* PdSi [Pnma], free-standing 0.43 nm diameter [001] nanowire, 6 atoms per repeat, as Pd3Si3, 300 K, current along the wire: r2SCAN (remark: not checked against measurements; partly reconstructed from the ideal cut) ballistic conductance Gb with EF shifted by -0.2 eV 0.0062 G₀, ballistic conductance Gb with EF shifted by -0.1 eV 0.0001 G₀, ballistic conductance Gb with EF shifted by +0.1 eV 0.0002 G₀, ballistic conductance Gb with EF shifted by +0.2 eV 0.0093 G₀
* Al3Hf [I4/mmm], suspended 0.56 nm diameter [110]-oriented nanowire, tI8 D0₂₂ lattice, 8 atoms per period, as Al6Hf2, at 300 K, current parallel to the wire: PBEsol on rescaled r2SCAN geometries (remark: not checked against measurements; partly reconstructed from the ideal cut; functionals differ widely on its moments; another spin state competes) ballistic conductance Gb with EF shifted by -0.2 eV 3.08 G₀, ballistic conductance Gb with EF shifted by -0.1 eV 3.24 G₀, ballistic conductance Gb with EF shifted by +0.1 eV 3.68 G₀, ballistic conductance Gb with EF shifted by +0.2 eV 3.87 G₀
* titanium trialuminide [I4/mmm], suspended 1.33 nm diameter [110]-oriented nanowire, tI8 D0₂₂ lattice, 48 atoms per period, as Al36Ti12, at 300 K, current parallel to the wire: PBEsol on rescaled r2SCAN geometries (remark: not checked against measurements) conductance in the ballistic limit 6.10 G₀, area-specific ballistic conductance G_bal/A 0.341 ×10¹⁵ S/m², area-normalized ballistic conductance relative to bulk 0.697, σ/σ_bulk (same constant τ) 0.246, G↑/(G↑ + G↓) in the ballistic limit (↑ = majority spin) 57 %
* Re [P63/mmc], free-standing 0.64 nm diameter [2-1-10] nanowire, 6 atoms per repeat, 300 K, current along the wire: PBEsol + non-self-consistent spin-orbit coupling on rescaled r2SCAN geometries (remark: not checked against measurements) ballistic conductance Gb with EF shifted by -0.2 eV 5.15 G₀, ballistic conductance Gb with EF shifted by -0.1 eV 5.02 G₀, ballistic conductance Gb with EF shifted by +0.1 eV 5.80 G₀, ballistic conductance Gb with EF shifted by +0.2 eV 4.77 G₀